crystal	symmetry	system	theory	remark	result
α-quartz SiO2	-	Cd dopant on a Si site, net spin 0 μB at charge 0 and 1 μB at charge -1	r2SCAN meta-GGA	it has rearranged away from the named sites	mass-weighted displacement ΔQ between the charge states (0/-1) 18.71 amu^½ Å; largest displacement of an atom between the charge states (0/-1) 1.90 Å
the reaction RuCl2(CO)2* → RuCl2(CO)* + CO* on Ru(0001)	-	-	r²SCAN+rVV10//rev-vdW-DF2	the same calculation in rev-vdW-DF2 missed its lab check	activation barrier from the adsorbed reactant 0.54 eV
hydrogen interstitial defect in a-In-Zn-O, In/Zn = 1/3	-	153-atom sample no. 7	HSE06 + transition-state theory with r²SCAN prefactors	a learned potential made the glass; the activation energy is too high, to judge by measurements	log10 of the defect's diffusivity in cm²/s (charge +1, at 100 °C) -18.1; log10 of the defect's diffusivity in cm²/s (charge +1, at 200 °C) -14.3; log10 of the defect's diffusivity in cm²/s (charge +1, at 300 °C) -11.9; log10 of the defect's diffusivity in cm²/s (charge +1, at 400 °C) -10.2
unsupported (111) nanosheet comprising 5 cationic layers of m-ZrO2 (P21/c)	-	with 1 H2O taken up on each face per 49 Å² cell	one-shot HSE06 on r²SCAN+rVV10 orbitals and geometries	not checked against measurements; sensitive to the arrangement of H	change in ionisation energy from the bare film (from the bulk band edge, mean of both faces) -0.15 eV
pristine TiN(100) against an amorphous HfO2 surface carrying 6.7 OH groups per nm²	-	initial uptake of tetrakis(dimethylamido)hafnium after the inhibitor butylphosphonic acid (100 Pa; a layer with a one-molecule gap in each cell wherever it stays), precursor at 10 Pa	transition-state theory on rev-vdW-DF2//r²SCAN+rVV10 (no better than guessing on published processes)	this method missed its lab check on sticking probabilities; first steps on ideal surfaces, not a film's selectivity; one patch of a glass that a learned potential made; the limits are for a further step that takes 1 s or no time; this approach missed its lab check on selectivity; uptake on HfO2 may be too high; uptake on TiN(100) is rough	lower limit of log10 of the uptake rate on TiN(100) over that on HfO2 (150 °C) -29.2; lower limit of log10 of the uptake rate on TiN(100) over that on HfO2 (250 °C) -25.7; lower limit of log10 of the uptake rate on TiN(100) over that on HfO2 (350 °C) -22.2; upper limit of log10 of the uptake rate on TiN(100) over that on HfO2 (150 °C) -26.3; upper limit of log10 of the uptake rate on TiN(100) over that on HfO2 (250 °C) -21.5; upper limit of log10 of the uptake rate on TiN(100) over that on HfO2 (350 °C) -18.1
InGaZnO4 (amorphous)	-	In atom (with a share of the trapped electrons; neighbours O at 2.15, 2.23, 2.31, 2.31 and 2.34 Å; nearest metal In at 2.81 Å; 2.98 Å from the defect) at interstitial H (charge -1; as a hydroxyl; nearest metals Zn at 2.2 Å, Zn at 2.3 Å, Ga at 2.4 Å, In at 2.7 Å and In at 3.0 Å)	r2SCAN meta-GGA	not checked against measurements; a learned potential made the glass; it may ionize in a larger cell; metals trap two of the electrons, and in HSE06 such forms are almost never as stable as charge +1; includes a lasting rearrangement of the glass; without the cell's charged background, about 0.2 eV higher per unit of positive charge; with the core hole its sign may differ	initial-state In 1s binding-energy shift (relative to its element's mean in the defect-free film) -0.08 eV; initial-state In 1s binding-energy shift (relative to the same atom without the defect) -0.04 eV
HI on Si-terminated tetragonal WSi2(112)	-	-	optB88-vdW//rev-vdW-DF2	the same calculation in rev-vdW-DF2 missed its lab check; some starts fell apart, so it may be short-lived	adsorption energy (negative if bound) -0.37 eV
the aqueous oxidation of the Ge-Si bond of GeH2(SiH3)-SiH3 (a cluster model of SiGe) by HO2⁻	-	2 further explicit waters, etchant at 1 mol/L, multistep oxidation	ωB97M-V/SMD//B3LYP-D4	this method missed its lab check	electronic energy of the reactant complex relative to the separated reactants -23.1 kJ/mol; electronic energy of the intermediate relative to the separated reactants (with the bond whole) -46.5 kJ/mol; electronic energy of the second transition state relative to the separated reactants (Ge-O forms, Ge-Si breaks and O-O breaks) -9.2 kJ/mol; electronic energy of the product complex relative to the separated reactants -471.7 kJ/mol
monoclinic P21/c ZrO2 co-doped with Al (12.5%) and W (6.25%) on the cation sublattice	-	stress-free, one quasi-random Zr26Al4W2O64 cell	HSE06 hybrid DFT	not checked against measurements	shortest edge of the pseudocubic cell 5.095 Å; middle edge of the pseudocubic cell 5.103 Å; longest edge of the pseudocubic cell 5.334 Å
MoNiP	P-62m	r2SCAN structure	HSE06 + Boltzmann transport with a constant mean free path	not checked against measurements	transverse orbital magnetoresistance Δρ/ρ (averaged over three axes, with field times mean free path at 100 T nm) 0.63 %; transverse orbital magnetoresistance Δρ/ρ (averaged over three axes, with field times mean free path at 1000 T nm) 19 %; longitudinal orbital magnetoresistance Δρ/ρ (averaged over three axes, with field times mean free path at 100 T nm) 0.26 %; longitudinal orbital magnetoresistance Δρ/ρ (averaged over three axes, with field times mean free path at 1000 T nm) 5.9 %
HfAu3	Pmmn	r2SCAN structure, axes a < c < b	r²SCAN + spin-orbit coupling + Boltzmann transport with a constant mean free path	not checked against measurements	transverse orbital magnetoresistance Δρ/ρ (averaged over three axes, with field times mean free path at 100 T nm) 1.9 %; transverse orbital magnetoresistance Δρ/ρ (averaged over three axes, with field times mean free path at 1000 T nm) 41 %; longitudinal orbital magnetoresistance Δρ/ρ (averaged over three axes, with field times mean free path at 100 T nm) 0.73 %; longitudinal orbital magnetoresistance Δρ/ρ (averaged over three axes, with field times mean free path at 1000 T nm) 12 %
V_O with added H near the a-HfO2/a-In2O3 interface	-	2.4 Å into the amorphous In2O3 from interface 1	HISS	one site in one model; a lower structure may be missing; the passivant doesn't stay bonded at the defect; includes a wider rearrangement of the stack; not checked against measurements	passivation reaction energy (negative if exothermic) exchanging atoms with H2 molecules (Fermi level at mid-gap of amorphous In2O3) -1.90 eV